| compound | space group | case | functional | result |
|---|---|---|---|---|
| tetragonal In₅P₄As | I4̄, no. 82 | under 4 GPa | r²SCAN+rVV10 | computed smallest valence-to-conduction band gap at the same k-point 1.024 eV |
| Ga2SeS | P-6m2 | - | PBE+D3(BJ) | cell volume per atom 23.0 Å³ per atom |